Neutral V_Sc in yttrium scandium indium nitride (Y₂ScInN₄) [R3m] (biaxial ε∥ = -3.6% on (0001), 32 atoms/cell) was studied in DFT (PBE), where its mean outward shift of the defect site's first shell of neighbours equals 0.140 Å and its largest shift of a host atom equals 0.141 Å.
Within DFT (PBE), neutral V_Si (site 2 of 6) in platinum nickel silicide (Pt₃Ni₅Si₈) [Cm] (supercell of 32 atoms) is found to have a mean outward shift of the defect site's first shell of neighbours of 0.010 Å and a largest shift of a host atom of 0.110 Å.
Neutral V_Sb in Al₃PAsSb [P3m1] (supercell of 24 atoms) was studied in DFT (r2SCAN), where its mean outward shift of the defect site's first shell of neighbours equals -0.221 Å and its largest shift of a host atom equals 0.444 Å.
Neutral V_Mo in intermetallic TiNbMo₂ [C2/m] (supercell of 32 atoms) was studied in DFT (PBE), where its mean outward shift of the defect site's first shell of neighbours equals -0.019 Å and its largest shift of a host atom equals 0.132 Å.
Neutral Te_Pt in platinum telluride (PtTe) [R3̄m] (biaxial ε∥ = +1% on (0001), 28 atoms/cell) was studied in DFT (PBEsol), where its mean outward shift of the defect site's first shell of neighbours equals 0.219 Å and its largest shift of a host atom equals 0.388 Å.
Neutral V_Zn in Zn₄Li₄As₃P [P4̄3m] (supercell of 24 atoms) was studied in DFT (PBEsol), where its mean outward shift of the defect site's first shell of neighbours equals 0.019 Å and its largest shift of a host atom equals 0.156 Å.
Within PBE+D3(BJ), a neutral Ge-on-Sn antisite in Sn2GeSe6 [C2/m] (27-atom cell) is found to have a mean outward shift of the defect site's first shell of neighbours of -0.107 Å and a largest shift of a host atom of 0.120 Å.
Neutral V_Mg in half-Heusler SnAuMg [F4̄3m] (supercell of 24 atoms) was studied in DFT (PBEsol), where its mean outward shift of the defect site's first shell of neighbours equals 0.023 Å and its largest shift of a host atom equals 0.057 Å.
Within DFT (PBE), neutral V_Mo (site 2 of 2) in MgP₂Mo₂O₁₀ [P1] (supercell of 30 atoms) is found to have a mean outward shift of the defect site's first shell of neighbours of 0.162 Å and a largest shift of a host atom of 1.937 Å.
Within DFT (PBEsol), neutral V_N (next to 4 Hf, 1 Nb and 1 Ti) in hafnium titanium niobium nitride (HfTiNbN₃) [I4mm] (supercell of 30 atoms) is found to have a mean outward shift of the defect site's first shell of neighbours of 0.026 Å and a largest shift of a host atom of 0.047 Å.
Neutral V_Si (next to 4 Si) in ordered Ge₀.₂₅Si₀.₇₅ [P2/m] (supercell of 32 atoms) was studied in DFT (PBE), where its mean outward shift of the defect site's first shell of neighbours equals -0.166 Å and its largest shift of a host atom equals 0.393 Å.
Within DFT (PBEsol), neutral V_O (site 3 of 3) in silica [Ima2] (supercell of 36 atoms) is found to have a mean outward shift of the defect site's first shell of neighbours of -0.354 Å and a largest shift of a host atom of 0.361 Å.
Within DFT (r2SCAN), neutral V_Zr in zirconium titanium nitride (Zr₂TiN₃) [I4/mmm] (supercell of 30 atoms) is found to have a mean outward shift of the defect site's first shell of neighbours of 0.098 Å and a largest shift of a host atom of 0.171 Å.
Neutral V_Hf (next to 2 C and 4 N) in ZrHf₃CN₃ [I4mm] (supercell of 32 atoms) was studied in DFT (PBE), where its mean outward shift of the defect site's first shell of neighbours equals 0.092 Å and its largest shift of a host atom equals 0.136 Å.
A neutral C vacancy (site 1 of 4) in ZrTa2C3 [Pmmm] (24-atom cell) was studied in DFT (PBE), where its mean outward shift of the defect site's first shell of neighbours equals 0.084 Å and its largest shift of a host atom equals 0.165 Å.
A neutral Mo-on-W antisite in WMoSi4 [C2/m] (36-atom cell) was studied in DFT (PBEsol), where its mean outward shift of the defect site's first shell of neighbours equals -0.003 Å and its largest shift of a host atom equals 0.004 Å.
Neutral V_S (site 4 of 8) in niobium tungsten molybdenum sulfide (NbWMo₂S₈) [P3m1] (supercell of 36 atoms) was studied in PBE+D3(BJ), where its mean outward shift of the defect site's first shell of neighbours equals 0.055 Å and its largest shift of a host atom equals 0.059 Å.
Neutral V_Si in C54 titanium disilicide [Fddd] (supercell of 36 atoms) was studied in DFT (PBEsol), where its mean outward shift of the defect site's first shell of neighbours equals -0.025 Å and its largest shift of a host atom equals 0.110 Å.
Neutral V_O (site 2 of 3) in Si₂GeO₆ [C2] (supercell of 36 atoms) was studied in DFT (PBEsol), where its mean outward shift of the defect site's first shell of neighbours equals -0.268 Å and its largest shift of a host atom equals 0.572 Å.
Within DFT (PBE), neutral Al_In in aluminum indium nitride (Al₂InN₃) [Cmc2₁] (supercell of 48 atoms) is found to have a mean outward shift of the defect site's first shell of neighbours of -0.212 Å and a largest shift of a host atom of 0.216 Å.
A neutral O vacancy (next to 2 Ti) in Ba2TiO4 [I4/mmm] (35-atom cell) was studied in DFT (PBEsol), where its mean outward shift of the defect site's first shell of neighbours equals 0.142 Å and its largest shift of a host atom equals 0.142 Å.
Within DFT (PBE), a neutral N vacancy (next to 4 Hf and 2 Zr) in HfZrN2 [P4/mmm] (32-atom cell) is found to have a mean outward shift of the defect site's first shell of neighbours of 0.011 Å and a largest shift of a host atom of 0.042 Å.
Neutral V_Hf in hafnium tin oxide (HfSnO₄) [Cmmm] (supercell of 24 atoms) was studied in DFT (PBEsol), where its mean outward shift of the defect site's first shell of neighbours equals 0.145 Å and its largest shift of a host atom equals 0.169 Å.
Neutral V_W in lead tungstate [C2/c] (supercell of 24 atoms) was studied in DFT-LDA, where its mean outward shift of the defect site's first shell of neighbours equals 0.878 Å and its largest shift of a host atom equals 1.063 Å.